Calculated properties

crystal & symmetry & functional & result & lab value \\
\hline
InBO2 & No. 4 & PBE & computed bandgap energy 2.3 eV & - \\
sulvanite-type Cu3TaS4 & No. 215 & HSE06 & net magnetization 0.0 Bohr magnetons per atom & - \\
LuPdAs & No. 189 & r2SCAN & ⟨σ_abs⟩/V over the 400–700 nm band for a small sphere in H₂O 11.1 μm² per μm³ & - \\
SnS2 & No. 141 & r²SCAN+rVV10 & net magnetization 0.0 Bohr magnetons per atom & - \\
SrH2 & No. 225 & r²SCAN+rVV10 & net magnetization 0.0 Bohr magnetons per atom & - \\
NbTc2Ge & No. 63 & r2SCAN & intrinsic resistivity at 300 K 42 uOhm cm & - \\
K2S2O6 & No. 150 & r2SCAN & ρ 2.28 g/cm³; energy above the lowest-energy combination of other phases 27 meV atom⁻¹; energy of cohesion 4.24 eV per atom & density 2.27 g/cm³ (hexagonal) \\
VO(OH)2 & Amm2 & r²SCAN+D4 & ρ 3.35 g/cm³; energy above the lowest-energy combination of other phases 9 meV atom⁻¹ & VO(OH)2 (duttonite, C2/c): density 3.24 g/cm³ (calculated from X-ray cell) \\